DFT results

hybrid DFT (HSE06) gives a substitutional Fe impurity at the Hf site in HfO glass (atomic ratio Hf:O = 33.3:66.7) (arithmetic mean over sites) (remark: this method failed its lab check; a learned potential made the glass; often metastable) a (-2/-3) level relative to the valence band maximum of 5.54 eV and a (-2/-3) level's depth below the conduction band minimum of 0.08 eV.

DFT (r2SCAN) gives ScZrPt2 (space group Amm2) a ηQ(Zr) of 0.26.

r2SCAN with HSE06 band edges predicts that W on Ta's site in Ag2Ta4O11 (space group R-3c) (site 6b at 0 0 0) has a ZPL energy for hole capture by the 0 charge state of 3.33 eV, a lattice relaxation energy for hole capture by the 0 charge state of 0.71 eV, an average phonon energy for hole capture in charge state 0 of 87 meV, a PL peak position for radiative hole capture by the 0 charge state of 2.62 eV and a photoluminescence linewidth at 300 K for recombination of a valence-band hole with the defect in charge state 0 of 0.61 eV.

DFT (r2SCAN) gives YSc2Au4Si4 (space group #71) an electric field gradient Vzz at Au of -7.53 ×10²¹ V/m², a ηQ(Au) of 0.56, an Au quadrupolar coupling constant CQ (absolute value) of 99.5 MHz and a position of the highest-frequency peak in the gold NQR spectrum of 52.3 MHz.

DFT (r2SCAN) predicts that Sr2CaZn (space group #99) has a partial DOS of Sr 4d states at EF per eV and Sr atom of 0.46, a partial DOS of Ca 3d states at EF per eV and Ca atom of 0.52 and a partial DOS of Zn 3d states at EF per eV and Zn atom of 0.004.

r2SCAN shifted to the HSE06 gap gives Rb2Ag2F7 (space group #2) a 589 nm absorption coefficient due to k-conserving transitions of 8.4 per μm and a theoretical maximum power conversion efficiency of a 0.5 μm thick solar cell from direct absorption of 14.8 %.

r2SCAN with HSE06 band edges gives Nb on Ti's site in Ba3Ti2O7 (space group Fmm2) (in the growth that favours it most) (remark: further charges may be stable) an E_form at the VBM (q = +1) of -3.28 eV.

hybrid DFT (HSE06) gives a P vacancy in InP (remark: further charges may be stable) a (+1/-1) level relative to the valence band maximum of 1.06 eV and a (+1/-1) level's depth below the conduction band minimum of 0.35 eV.

r2SCAN+rVV10 with HSE06 band edges gives rhombohedral Ba2BiSbO6(01-12) on top of stannite Cu2CdGeTe4(001) a band offset VBM(Ba2BiSbO6) − VBM(Cu2CdGeTe4) of -0.58 eV and a band offset CBM(Ba2BiSbO6) − CBM(Cu2CdGeTe4) of 1.56 eV.

r2SCAN + SOC predicts that hole carriers in melilite-type Sr2ZnSi2O7 has a largest ratio of power factor to scattering time at 300 K of 6.2 ×10¹⁰ W/(m K² s), a largest ratio of power factor to scattering time at 600 K of 13 ×10¹⁰ W/(m K² s) and a largest ratio of power factor to scattering time at 900 K of 16 ×10¹⁰ W/(m K² s).

DFT (r2SCAN) gives FeNiRh4Al2 (space group #123) a spin polarization ratio at the Fermi level of -35 %.

DFT (r2SCAN) gives BaSr4Au2 (space group #11) a density of states at the Fermi level with spin-orbit coupling of 0.71 per eV per atom.

DFT (r2SCAN) predicts that CrTiVS4 (space group #8) has a paramagnetic Curie temperature θp of -161 K.

DFT (r2SCAN) predicts that CrNiPt (space group #44) has an electric field gradient Vzz at Pt of -7.88 ×10²¹ V/m² and a ηQ(Pt) of 0.64.

r2SCAN + SOC gives V2Rh3Cu (space group #10) an orbital moment μL of V for spins parallel to [1 0 −0.11] of 0.006 μ_B and a V orbital magnetic moment (spin quantization axis along b) of -0.001 μ_B.

DFT (r2SCAN) predicts that TlPu3O9 (space group #65) has a ΔHf of -2.46 eV/atom.

r2SCAN + SOC gives V4FeNi5 (space group #123) a magnetocrystalline anisotropy coefficient of -0.13 MJ/m³ and a magnetic anisotropy energy (MAE) of -0.032 meV per magnetic atom.

r2SCAN+rVV10 shifted to the HSE06 gap gives C12H12O4 (space group #4) an Abbe number of 7.1.

HSE06 + SOC predicts that ordered CdTe0.2S0.8 (space group #119) has a S (undoped, τ ∝ 1/DOS, 600 K) of -1013 uV/K.

DFT (r2SCAN) predicts that the AlGaAs2(001)/YGa2 interface has an interfacial energy σ of 0.29 J m⁻².

r2SCAN + SOC predicts that RbFe(SeO4)2 (space group #150) has an orbital moment per Fe atom (M ∥ c) of 0.014 μ_B and an orbital moment μL of Fe for spins parallel to the a axis of 0.015 μ_B.

DFT (r2SCAN) gives LiScSiO4 (space group #62) an electron-polaron binding energy Eb of 486 meV.

r2SCAN + SOC predicts that hole carriers in MgOs3B4 (space group #63) (remark: The undoped crystal's own electrons and holes change the coefficient by 10 μV/K or more up to 10²¹ per cm³ at 300 K, up to 10²¹ at 600 K and up to 10²¹ at 900 K, and the second set's often at heavier doping and lower temperature too. Those values, of which some even have their sign reversed, hang on the overlap, and on giving electrons and holes the same relaxation time. r2SCAN can close a real gap. HSE06 gives these bands no gap) has a thermopower at 300 K for a doping level of 1e+20 cm⁻³ of 1 uV/K and a thermopower at 300 K for a doping level of 1e+21 cm⁻³ of -3 uV/K.

r2SCAN+U gives Cu2AuF6 (space group #15) an Au quadrupolar coupling constant CQ (absolute value) of 173 MHz and a position of the highest-frequency peak in the gold NQR spectrum of 86.5 MHz.

r2SCAN+rVV10 gives RbHg2InCl8 (space group #2) an electric field gradient Vzz at Hg of -45.8 ×10²¹ V/m² and a ηQ(Hg) of 0.32.

r2SCAN with HSE06 band edges gives Sn on Sb's site in BiSnSbO6 (space group P312) (in the growth that favours it most) an E_form at the VBM (q = 0) of 1.83 eV and an E_form at the VBM (q = -1) of 1.85 eV.

r2SCAN+rVV10 predicts that Au-197 Moessbauer spectrometry of CoAuTe4 (space group #12) has a quadrupolar splitting for Au of -2.33 mm/s, an electric field gradient Vzz at Au of -21.9 ×10²¹ V/m² and a ηQ(Au) of 0.12.

HSE06 + SOC gives BaMg5Sb4 (space group P-3m1) a ni at 300 K of 3.6e+13 per cm³.

r2SCAN+U with HSE06's shift predicts that Si-La-O-N glass (cation ratio Si:La = 84:16, N/(N+O) = 0.79) (remark: a learned potential made the glass) has a theoretical Tauc bandgap Eg of 4.204 eV and a refractive index n at λ = 633 nm of 2.041.

r2SCAN + SOC gives MnCuGa (space group #194) an orbital moment per Mn atom (M ∥ c) of 0.008 μ_B and an orbital moment μL of Mn for spins parallel to the a axis of 0.007 μ_B.

r2SCAN+U shifted to the HSE06 gap gives Ac3Cu2MnO9 (space group #164) a 589 nm absorption coefficient due to k-conserving transitions of 48 per μm.

DFT (r2SCAN) predicts that Ca4IrAg (space group #15) has an electric field gradient Vzz at Ir of -30.6 ×10²¹ V/m², a ηQ(Ir) of 0.11, an Ir quadrupolar coupling constant CQ (absolute value) of 603 MHz and a position of the highest-frequency peak in the iridium NQR spectrum of 302 MHz.